Computed values

The etch step *MoO + *O → MoO2(g) (the Mo is an adatom, and takes O from the terrace) on Mo(110) with 0.9 O per nm² on its terrace (1.12 nm² cell) was studied in rev-vdW-DF2//r2SCAN+rVV10 (remark: not checked against measurements; its electronic state is in doubt; other bonds change too), where its reaction energy (to the adsorbed products, before desorption) equals 0.08 eV.

Within r2SCAN+rVV10//rev-vdW-DF2, the elementary step OSiO* → SiO* + O* at the Al/Ni-terminated (110) surface of NiAl (remark: not checked against measurements) is found to have a reaction energy (each species adsorbed separately) of 0.73 eV.

Within RPBE//r2SCAN+rVV10, the etch step (*Si)(*SiF)2SiF + H(g) → (*SiF)2SiHF + *Si• (H• breaking the Si-Si back bond) on slab of Si(110) whose top-layer atoms are each capped with one F (1.25 nm² cell) (remark: not checked against measurements) is found to have a reaction energy (from the separated reactants to the product) of -0.81 eV.

The reaction Hf(NMe2)3* → Hf(NMe2)2* + NMe2* (further dissociation; following Hf(NMe2)4 → Hf(NMe2)3* + NMe2*; the grafted Hf is bonded to three O of the surface) on clean monoclinic ZrO2(-111) (1.33 nm² cell) was studied in HSE06-D3(BJ)//r2SCAN+rVV10 (remark: not checked against measurements), where its reaction energy equals 1.22 eV.

the WO2Cl2* + SiCl3* → WO2Cl* + SiCl4* step on the (112) surface of tetragonal WSi2 with Si termination was studied in rev-vdW-DF2 (remark: this method puts whole depositions too far uphill), where its reaction energy (each species adsorbed separately) equals 0.67 eV.

The reaction Ru(EtCp)2 → C14H17Ru* + H* (by C-H scission; Ru(EtCp)2 = bis(ethylcyclopentadienyl)ruthenium) at a full inhibitor layer of benzenethiol (bound by PhSH → C6H5* + S* + ½ H2; 1.9 per nm²) on bare Ru(0001) surface (1.57 nm² cell) was studied in optB88-vdW//r2SCAN+rVV10 (remark: not checked against measurements; the inhibitors move aside, over an unknown barrier), where its reaction energy (from the separated reactants to the adsorbed products) equals 0.39 eV.

the reaction Ta(N(CH3)2)2(NH3)* → Ta(N(CH3)2)(NH3)* + N(CH3)2* on N-terminated ε-TaN(10-11) was studied in RPBE//rev-vdW-DF2 (remark: this method puts whole depositions too far uphill), where its reaction energy (each species adsorbed separately) equals -0.60 eV.

the reaction RhCl(PF3)* → Rh(PF3)* + Cl* on Rh(211) was studied in RPBE//rev-vdW-DF2 (remark: this method puts whole depositions too far uphill), where its reaction energy (each species adsorbed separately) equals -0.30 eV.

the reaction WH2Cp2* + H* → WH2(Cp)* + CpH* on W(110) was studied in r2SCAN+rVV10//rev-vdW-DF2 (remark: this method puts whole depositions too far uphill), where its reaction energy (each species adsorbed separately) equals 0.27 eV.

Within RPBE//rev-vdW-DF2, CH2C(CH)OH* → CH2C(CH)O* + H* on Pt(111) (remark: not checked against measurements) is found to have a reaction energy (each species adsorbed separately) of 0.13 eV.

Within optB88-vdW//rev-vdW-DF2, SiCl3CH2CHCH2 dissociation into CH2CHCH2 and SiCl3 on the Si-terminated (011) surface of MnP-type RhSi (lattice axes b < a < c) (remark: not checked against measurements) is found to have a reaction energy (each species adsorbed separately) of -0.68 eV.

Within optB88-vdW//r2SCAN+rVV10, the reaction MoOCl4 → MoOCl3* + Cl* on amorphous WO3 with 4.1 OH per nm² (a model of tungsten's native oxide) (1.46 nm² cell) (remark: not checked against measurements; one patch of a glass that a learned potential made) is found to have a reaction energy (from the separated reactants to the adsorbed products) of -1.20 eV.